Simulation summary

TS2 for aqueous cleavage of the In-O bond of InCl<sub>2</sub>(H<sub>2</sub>O)-OIn(OH)<sub>2</sub>(H<sub>2</sub>O) (In<sub>2</sub>O<sub>3</sub> cluster model) by H<sub>2</sub>O<sub>2</sub> with its O-O bond intact, 3 further explicit waters, etchant at 1 mol/L, a path on which the metal first binds the new group; at this point: H transfer; B3LYP-D4/C-PCM; length of the In–O bond to the leaving group 2.175 angstrom; absolute value of the imaginary frequency 365 cm-1